Calculated properties

* La2EuS4 in I-42d: r2SCAN avg. on-site spring constant k of La 112 N/m, avg. on-site spring constant k of Eu 84 N/m, avg. on-site spring constant k of S 89 N/m
* tetragonal BaAl2S4 (barium thioaluminate) in P4/nbm, #125, evaluated at temperature T = 600 K: r2SCAN+rVV10 median free path of the heat carriers 7.6 nm, median group velocity of heat-carrying phonons 2.8 km/s, median lifetime of heat-carrying phonons 2.6 ps
* rhombohedral NiIn2GeO6 in R3, #146: r2SCAN+U and HSE06 high-frequency relative permittivity 4.17, ε0 − ε∞ 7.86, index of refraction 2.04, refractive index anisotropy (Δn) 0.051, normal-incidence reflectance below the band gap 0.117, electronic polarisability 13.5 Å³ per formula unit
* MgTi2O5 in Cmc21, holes: r2SCAN with spin–orbit coupling thermoelectric power at 900 K and a carrier density of 1e+18 cm⁻³ 843 μV/K, thermoelectric power at 900 K and a carrier density of 1e+19 cm⁻³ 645 μV/K, thermoelectric power at 900 K and a carrier density of 1e+20 cm⁻³ 447 μV/K, thermoelectric power at 900 K and a carrier density of 1e+21 cm⁻³ 253 μV/K
* Heusler Zr2TiAl: r2SCAN Zr RMS displacement per axis at 298 K 0.082 Å, Ti RMS displacement per axis at 298 K 0.096 Å, Al RMS displacement per axis at 298 K 0.096 Å
* ScCoC2 in P4/nmm: r2SCAN electrical resistivity at 300 K 11.0 micro-ohm cm
* monoclinic Li3Sc(BO3)2 in P2_1/c, #14, hole carriers: r2SCAN with spin–orbit coupling maximum S²σ/τ at room temperature 13 ×10¹⁰ W/(m K² s), maximum S²σ/τ at 600 K 21 ×10¹⁰ W/(m K² s), maximum S²σ/τ at 900 K 21 ×10¹⁰ W/(m K² s)
* BaHfSi3O9 in P-6c2: r2SCAN max. EO coefficient rij 1.36 pm/V, max. electro-optic FOM (n³r) 6.42 pm/V, highest n³r normalized by the relative permittivity in the field direction 0.75 pm/V
* triclinic ruthenium tetraphosphide: r2SCAN percentage change in lattice constant a for a volume change of 1% 0.34, per cent change in b-axis length for a unit-cell volume change of 1 per cent 0.33, percent change in lattice parameter c per 1% change in volume 0.34
* monoclinic Sr2Hf3O8 in C2/m, #12, hole carriers: r2SCAN with spin–orbit coupling thermoelectric power at 600 K and a carrier density of 1e+18 cm⁻³ 776 μV/K, thermoelectric power at 600 K and a carrier density of 1e+19 cm⁻³ 578 μV/K, thermoelectric power at 600 K and a carrier density of 1e+20 cm⁻³ 380 μV/K, thermoelectric power at 600 K and a carrier density of 1e+21 cm⁻³ 188 μV/K
* monoclinic Ca2RhHfO6 in P2_1/c, #14, evaluated at temperature T = 600 K: r2SCAN lattice thermal conductivity (κl) along [100] 2.8 W m⁻¹ K⁻¹, κ_lat (b axis) 2.8 W m⁻¹ K⁻¹, lattice thermal conductivity along the c axis 3.0 W m⁻¹ K⁻¹
* orthorhombic SrLu2O4 (strontium lutetium oxide) in Pnma, #62, evaluated at temperature T = 300 K: r2SCAN frequency ω at which the normalized cumulative κL of 100 nm grains reaches 50% 86 1/cm, frequency ω at which the normalized cumulative κL of 100 nm grains reaches 90% 161 1/cm
* orthorhombic SrPdIn4 in Cmcm, #63: r2SCAN EPC constant λ 0.43, percentage of the electron-phonon coupling constant λ from the three lowest branches 17 %, superconducting transition temperature 0.27 K, superconducting critical temperature Tc (anisotropic calculation) 0.29 K, critical temperature Tc estimated with McMillan's equation 0.31 K, Allen–Dynes Tc 0.31 K
* Zn2SnS4 in I-42m: r2SCAN (remark: signs depend on the cell's orientation) electronic term of the EO tensor element r63 2.96 pm/V, electronic term of the EO tensor element r41 2.81 pm/V
* antiperovskite Mn3NiN in Pm-3m: PBEsol electrical resistivity at 300 K 180.0 micro-ohm cm
* ErAl3(BO3)4 in R32: r2SCAN max. EO coefficient rij 1.36 pm/V, max. electro-optic FOM (n³r) 7.60 pm/V, highest n³r normalized by the relative permittivity in the field direction 0.79 pm/V